When hexagonal Ag3Au3Sn2 (P-6m2) (on the lattice of Ag3Cu3Sn2) is calculated with DFT (r2SCAN), the density of states within about 0.2 eV of the Fermi energy is 0.221 states/eV per atom.

When Cu3Sn (Pmmn) (-0.8% biaxial strain in the (001) plane) is calculated with DFT (PBE), the density of states within about 0.2 eV of the Fermi energy is 0.282 states/eV per atom, the E_strain is 0.771 meV per atom and the mean in-plane stress (negative in compression) is -1.031 GPa.

We ran LDA+U on NaFeNb2O6 (P4/mmm) (at 10 GPa) and found that its density of states within about 0.2 eV of the Fermi energy is 0.364 states/eV per atom, its spin polarisation near the Fermi level is -43.27 % and its largest atomic spin magnetic moment is 3.440 μ_B.

We ran DFT (PBEsol) on tetragonal MgLa6Ga (P4/mmm) and found that its density of states within about 0.2 eV of the Fermi energy is 1.282 states/eV per atom.

We ran DFT (r2SCAN) on hexagonal Y2CrMnO6 (P-6m2) and found that its density of states within about 0.2 eV of the Fermi energy is 0.132 states/eV per atom, its spin polarisation near the Fermi level is 100 % and its largest atomic spin magnetic moment is 3.718 μ_B.

When tetragonal Y2AuO4 (I4/mmm) is calculated with DFT (r2SCAN) (remark: doubtful), the density of states within about 0.2 eV of the Fermi energy is 0.056 states/eV per atom.

When a sheet of TaTe2 is calculated with DFT (PBEsol), the density of states within about 0.2 eV of the Fermi energy is 1.020 states/eV per atom and the mean in-plane stiffness (2D Young's modulus) is 64.02 N/m.

We ran DFT (PBE) on monoclinic PdNiGe2 (P2_1/m) and found that its density of states within about 0.2 eV of the Fermi energy is 0.351 states/eV per atom.

We ran DFT (PBEsol) on rhombohedral CoPt2Cu2 (R3m) (-3% uniaxial strain along [11-20]) and found that its density of states within about 0.2 eV of the Fermi energy is 0.759 states/eV per atom, its spin polarisation near the Fermi level is -53.18 %, its largest atomic spin magnetic moment is 1.772 μ_B, its E_strain is 11.89 meV per atom and its σ (uniaxial, tension positive) is -10.46 GPa.

We ran DFT (LDA) on hexagonal Ti4InAlN2 (P-6m2) (-1.2% biaxial strain in the (11-20) plane) and found that its density of states within about 0.2 eV of the Fermi energy is 0.474 states/eV per atom.

We ran DFT (PBE) on orthorhombic NbWO4 (Cmmm) and found that its density of states within about 0.2 eV of the Fermi energy is 0.501 states/eV per atom.

We ran DFT (PBE) on rock-salt ScP (Fm-3m) (at 8 GPa) and found that its density of states within about 0.2 eV of the Fermi energy is 0.129 states/eV per atom.

We ran DFT (LDA) on trigonal VPtSe4 (P-3m1) and found that its density of states within about 0.2 eV of the Fermi energy is 0.449 states/eV per atom, its spin polarisation near the Fermi level is 71.74 % and its largest atomic spin magnetic moment is 1.212 μ_B.

We ran DFT (PBE) on hexagonal SrSnTe3 (P6_3/mmc) and found that its density of states within about 0.2 eV of the Fermi energy is 0.739 states/eV per atom.

When orthorhombic Zr2CSi (Pmmn) (at 4.5 GPa) is calculated with DFT (LDA), the density of states within about 0.2 eV of the Fermi energy is 0.266 states/eV per atom.

When trigonal MnNbCl6 (P-31m) is calculated with DFT (LDA) (remark: doubtful), the density of states within about 0.2 eV of the Fermi energy is 0.310 states/eV per atom and the spin polarisation near the Fermi level is -82.10 %.